| crystal | space group | case | functional | remark | result |
|---|---|---|---|---|---|
| Ba2UP2O10 | C2/m | (100) in-plane biaxial strain of +2.25% | PET-MAD-S 1.6 (machine-learned potential) | - | elastic strain energy 4.056 meV/atom; direction-averaged in-plane stress σ_ip (positive for tension) 1.756 GPa |
| Zr2Ta2C3 | C2/m | at 4.5 GPa | DFT (r2SCAN) | - | volume per atom 13.4 Å3/atom |
| W3GaC2 | P6_3/mmc | pressurized to 8 GPa | MS2 | - | electronic density of states near the Fermi level (within about 0.4 eV) 0.593 states/eV per atom |
| Sn3WN6 | Cmc2_1 | - | PET-OMAD-S (machine-learned potential) | without LO-TO splitting | highest Γ-point phonon frequency 914 cm-1 |
| AgTaO3 (silver tantalate) | Pm-3m | lattice parameters set to KTaO3 values | BLYP | - | conduction-band effective mass 0.35 m₀ |
| wurtzite InN | P63mc | +1.12% shear strain between [1-100] and [11-20] | DFT (r2SCAN) | - | average nearest-neighbor distance 2.160 Å; min. In–1NN distance 2.160 Å; maximum first-shell In–neighbour separation r_max 2.171 Å |
| LiBa4TaNb2O12 | I4/mmm | - | vdW-DF-C09 | doubtful: it includes the strain energy of another functional's geometry | formation energy -3.33 eV atom⁻¹ |
| Sc2ZnGeO5 | P3m1 | - | B3PW91 | - | calculated direct band gap 3.642 eV; median optical transition energy E_med 7.969 eV |
| Mn7Pd9 | I4/mmm | (110) in-plane biaxial strain of -1.2% | DFT (PBEsol) | not the ground state | volume per atom 14.2 Å3/atom |
| CeReIn5 | P4/mmm | - | MACE-MPA-0 (machine-learned potential) | - | volume per atom 24.4 Å3/atom |
| Ag4Pt4Bi | I4/mmm | - | DFT (PBEsol) | - | compression modulus 159 GPa |
| ZrSe2 (zirconium(IV) selenide) | R-3m | - | DFT-LDA | - | elastic modulus C33 39.52 GPa; elastic modulus C44 0.83 GPa; Poisson's ratio (Voigt–Reuss–Hill average) 0.338 |
| Mg3Pd4Cd2 | P-3m1 | lattice parameters set to Mg3Pd4In2 values | MVS | - | electronic density of states near the Fermi level (within about 0.2 eV) 0.336 states/eV per atom |
| Pt2Ag | I4/mmm | - | SevenNet-0 (machine-learned potential) | - | volume per atom 16.4 Å3/atom |
| C2H6Cl2STe | P2_1 | lattice parameters set to C2H6Cl2SSe values | HSE06+D3 | - | calculated direct band gap 3.505 eV |
| Lu4BiSbS4 | P4/mmm | - | DFT (PBEsol) | - | formation energy -1.22 eV atom⁻¹ |